compound; case; theory; remark; result
Y atom at the Σ3 twist boundary on the (110) plane of bcc Mo; one segregated atom for every 0.84 nm² of boundary; PBEsol; only its sign in r2SCAN was checked against measurements; Rice-Wang change in the work of separation per solute atom (negative if embrittling) (solute at its most stable site on either fracture surface) -2.56 eV
Mo-for-Si substitution at the Si-terminated CoSi₂(111)/N-terminated TaN(0001) (WC-type) CSL interface; solute coverage 1 atom per 0.86 nm², 7:12 coincidence cell, 10.9° rotation, TaN strained -2.2% and -2.2%; r2SCAN; "this method missed its lab check; an idealized interface, with no sites tried inside the TaN; a lower structure may exist; the clean interface may be only metastable; the conductor would break within itself first; the fracture surfaces are metastable"; "Rice-Wang change in the work of separation per solute atom (negative if embrittling) (solute on the CoSi2 fracture surface) 0.32 eV; change in the work of separation per area (solute on the CoSi2 fracture surface) 0.06 J/m²"